## rutile SnO2 (space group P42/mnm), N on O's site, charge -1, no free-carrier scattering, 1e20 defects/cm³
HSE06 (partly with r2SCAN force constants) + T-matrix and Boltzmann transport results
remark: the same calculation in r2SCAN missed its lab check on dopants that give free carriers
average mass-only phonon-defect scattering rate at 1.5 THz: 0.00019 ns⁻¹
average mass-only phonon-defect scattering rate at 2 THz: 0.00056 ns⁻¹
average mass-only phonon-defect scattering rate at 3 THz: 0.0023 ns⁻¹
average mass-only phonon-defect scattering rate at 4 THz: 0.0088 ns⁻¹
average mass-only phonon-defect scattering rate at 6 THz: 0.18 ns⁻¹
average mass-only phonon-defect scattering rate at 8 THz: 4.0 ns⁻¹

## gaseous Ti(C5Me5)(OMe)⁻, doublet, anion of: methoxo(pentamethylcyclopentadienyl)titanium
PBE0-D3(BJ)//ωB97X-D3(BJ) results
remark: a ground state's spin is unsure; more diffuse functions might bind the anion more
electronic energy difference E(quartet) − E(doublet): -0.06 eV

## monoclinic HfO2(-111) hydroxylated to 2.3 bridged and 2.3 terminal OH groups/nm², Zr atom (bonded to 4 N, and to 2 O of the surface) of intact adsorbed Zr(NMe2)4, adsorbed at an areal density of 0.76/nm²
r2SCAN+rVV10 results
remark: at best metastable, as a reacted form is lower
d_min(Zr–N): 2.07 angstrom
length of the longest zirconium–nitrogen bond: 2.35 angstrom
shortest Zr–O bond length to the surface: 2.17 angstrom
d_max(Zr–O_surf): 2.27 angstrom
height relative to the topmost heavy atom of the surface before adsorption: 1.1 angstrom

## Pca2_1 ZrO2 (101) slab in vacuum (12 cation layers), Ps along c, 1×2 surface mesh, O²⁻ added to and removed from the positive and negative faces respectively, 1 each per 74 Å² cell
r2SCAN+rVV10 results
remark: not checked against measurements
CN_eff (cation layer 1 from the polarization's positive face): 4.8
CN_eff (cation layer 2 from the polarization's positive face): 6.3
CN_eff (cation layer 3 from the polarization's positive face): 6.7
CN_eff (cation layer 4 from the polarization's positive face): 6.8
CN_eff (cation layer 5 from the polarization's positive face): 6.8
CN_eff (cation layer 6 from the polarization's positive face): 6.8

## wet-etch reaction in which HF in water breaks the Si-Si bond of silicon modeled as a Si(SiH3)(OH)2-SiH3 cluster, 3 additional explicit water molecules, 1 M etchant, associative mechanism
r2SCAN-D4/SMD//B3LYP-D4 results
remark: this method missed its lab check
free energy of the pre-reaction complex with respect to the isolated reactants at 25 °C: 14.6 kJ mol⁻¹
free energy of activation from the separated reactants to the first transition state at 25 °C (Si–F bond formation with 2 hydrogen transfers): 48.1 kJ mol⁻¹
ΔGIM relative to the sum of the isolated reactants (adduct intermediate, T = 25 °C): 33.2 kJ mol⁻¹
ΔG(25 °C) for separated reactants → TS2 (2 H transfers accompanying Si–Si cleavage): 69.5 kJ mol⁻¹
ΔG(separated reactants → product complex) at 25 °C: -107.7 kJ mol⁻¹

## gas-phase dissociative ionization e⁻ + ScMe2(OH) → ScMe2⁺ + OH + 2 e⁻
PBE0-D3(BJ)//ωB97X-D3(BJ) results
remark: not checked against measurements
thermochemical threshold at 0 K: 11.35 eV

## monoclinic (P21/c) Hf0.5Zr0.5O2 with Mg on 6.25% of the cation sites and compensating vacancies on 3.12% of the O sites, clamped to the polar phase's (001) plane at 0% biaxial strain, in its own lowest orientation, one quasi-random Hf15Zr15Mg2O62 cell
DFT (r2SCAN) results
remark: not checked against measurements
min(apc, bpc, cpc): 5.056 angstrom
intermediate pseudo-cubic cell parameter: 5.236 angstrom
longest pseudocubic lattice parameter: 5.299 angstrom

## a-InGaZnO4 at a low density of 4.75 g/cm³, O atom (neighbours Ga at 1.94 Å (which has 4 O), Zn at 2.07 Å (4 O), In at 2.08 Å (4 O), Zn at 2.18 Å (4 O)), melt-quench model no. 8, without defects
r2SCAN ΔSCF results
remark: not checked against measurements; a learned potential made the glass
O 1s core-level binding energy shift relative to the O average in the defect-free film: 0.48 eV

## a-Ga-Zn-O (cation ratio Ga:Zn = 1:1), Ga atom (neighbours O at 1.83, 1.85, 1.86 and 1.92 Å; nearest metal Zn at 2.93 Å; 6.03 Å from the defect) at an O vacancy holding one H (charge 0; as H on metal; the missing O was bonded to 3 Ga; nearest metals Ga at 1.8 Å, Ga at 1.9 Å, Ga at 2.3 Å, Zn at 3.1 Å and Zn at 3.2 Å)
HSE06 on r2SCAN geometries results
remark: not checked against measurements; a learned potential made the glass; this method's Ga and In couplings were 30 to 70% too small in two measured radicals; the isotropic part lacks core polarization; this form is never the stable one in HSE06
isotropic hyperfine parameter for ⁶⁹Ga: -16.3 MHz
smallest-magnitude principal value of the ⁶⁹Ga hyperfine tensor: -15.9 MHz
⁶⁹Ga hyperfine coupling Ayy (intermediate-magnitude principal value): -16.3 MHz
largest-magnitude principal value of the ⁶⁹Ga hyperfine tensor: -16.8 MHz

## MoSi2 (space group I4/mmm), randomly placed Ge atoms on Si sites, 12.2 per 100 lattice sites, or 18% of the Si sites
LDA on PBEsol geometries results
g(EF), electronic density of states per atom at the Fermi level: 0.090 states/(eV atom)

## isolated system of one neutral potassium atom and one neutral germanium atom, lowest-lying state found, measured from the free-atom dissociation limit
scalar-relativistic ωB97M-V results
remark: not checked against measurements
interaction energy at a separation of 1.8 Å: 5.145 eV
interaction energy at a separation of 2 Å: 2.451 eV
interaction energy at a separation of 2.2 Å: 0.850 eV
interaction energy at a separation of 2.4 Å: -0.355 eV
interaction energy at a separation of 2.6 Å: -1.006 eV

## a-SiO2 (4.1 Si-CH3/nm²), O atom (bonded to C and Hf, and to Si of the surface) of intact adsorbed Hf(OMe)4, adsorbed at an areal density of 0.69/nm²
PBEsol ΔSCF on r2SCAN+rVV10 geometries results
remark: its lab check passed, but had no case like this; one small patch, and a learned potential made the glass
O 1s XPS peak position on a binding-energy scale zeroed at the adsorbate-free surface's vacuum level and calibrated with one measured line: 537.83 eV
O 1s relative binding energy (substrate line set to zero): 0.52 eV